Computed values

[DFT-PBEsol] monoclinic MgSr2Ba (No. 12), neutral interstitial C (C_i), 32-site supercell: average DOS within approximately ±0.4 eV of the Fermi level = 1.148 states/eV per atom
[DFT-r2SCAN] trigonal Zn3AuNiPtZr3 (No. 143), Hf-on-Zr substitution (HfZr), substitution level 1/9: average DOS within approximately ±0.4 eV of the Fermi level = 0.558 states/eV per atom
[HISS] ZrTi3Zn8 (P3m1): average DOS within approximately ±0.4 eV of the Fermi level = 0.309 states/eV per atom, spin polarization near E_F = -7.07 %, largest on-site spin moment = 1.640 μ_B
[DFT-PBEsol] tetragonal Bi3Pd12Pt (No. 123), neutral antisite Pt on the Pd sublattice (PtPd) (site 3 of 5), 32-site supercell: average DOS within approximately ±0.4 eV of the Fermi level = 0.796 states/eV per atom
[BEEF-vdW] orthorhombic Pt3TiCa2Si4 (No. 21), Pd-on-Pt substitution (PdPt) (4-fold site), substitution level 1/9: average DOS within approximately ±0.4 eV of the Fermi level = 0.491 states/eV per atom
[r²SCAN+SOC] tetragonal Al4Au3Sr2Sb (No. 115), Zn-on-Au substitution (ZnAu) (4-fold site), substitution level 1/12: average DOS within approximately ±0.4 eV of the Fermi level = 0.392 states/eV per atom
[DFT-HSE06] orthorhombic PdSr2(001) surface (No. 62), 19.3 Å thick layer: average DOS within approximately ±0.4 eV of the Fermi level = 0.475 states/eV per atom
[DFT-r2SCAN] Zr2InGa (P4/mmm): average DOS within approximately ±0.4 eV of the Fermi level = 0.550 states/eV per atom
[SG4] rhombohedral Zr5S8 (No. 166), neutral Zr vacancy defect (VZr) (site 2 of 3), 26-site supercell: average DOS within approximately ±0.4 eV of the Fermi level = 0.267 states/eV per atom
[DFT-HSE06] tetragonal GaPt8 (No. 139): average DOS within approximately ±0.4 eV of the Fermi level = 0.717 states/eV per atom
[r²SCAN+D3(BJ)-ATM] Hf5TaC2 (P3m1), neutral H interstitial, 32-atom cell: average DOS within approximately ±0.4 eV of the Fermi level = 0.674 states/eV per atom
[BEEF-vdW] hexagonal GaV3C2 (No. 194), neutral vanadium vacancy defect (Va_V) (6-fold site), 48-site supercell: average DOS within approximately ±0.4 eV of the Fermi level = 0.553 states/eV per atom